Simulation summary

Crystal	Symmetry	System	Method	Remark	Change in formation energy per unit tensile biaxial strain in the (001) plane for charge state +1 with the Fermi level at the valence band maximum [meV/%]	Linear coefficient of E_f(ε) for uniaxial stress in the [100] direction, ε > 0 in tension, charge state +1, ε_F at the VBM [meV/%]
HfO2	Pca21	C on O's site next to Sr on Hf's site, in its lowest form at each charge	r2SCAN meta-GGA	the supercell may bias an open shell's anisotropy; not checked against measurements	-224	-115